{"compound": "SiO2 on (001) silicon", "system": "Si atom (bonded to 4 O at 1.61 to 1.63 Å; 3.0 Å from the defect's centre; 5.3 Å into the amorphous SiO2 from the interface) at a Si dangling bond (backed by three O) (charge 0; spin moment 1 μB; 3.1 Å into the amorphous SiO2 from the interface) in a stack", "method": "PBEsol ΔSCF on HSE06 geometries", "remark": "atoms' shifts narrowly missed their lab check; one small model of the interface; the mean of any spin-split line; the frozen core made Si's shifts 12% too large in test molecules", "Si 2p chemical shift relative to the same atom in the absence of the defect [eV]": -0.05}